DFT results

1. IrRh3 (I4/mmm): DFT (r2SCAN) density of states within about 0.4 eV of the Fermi level 1.161 states/eV per atom
2. Ti3InO (Cmcm), Ti_In^0, 30-atom cell, μi = μi(pure element): DFT (r2SCAN) defect formation energy 0.6 eV
3. Ba3Ga4Si2 (110) (C2/m), film 12.1 angstroms in thickness: hybrid DFT (HSE06) (remark: doubtful: it includes the strain energy of another functional's geometry) surface energy 0.8 J/m²
4. CaPb2Br6, S_Br (next to 3 Pb) in a sheet, sublattice concentration 1/18: DFT (PBEsol) electron affinity 6.4 eV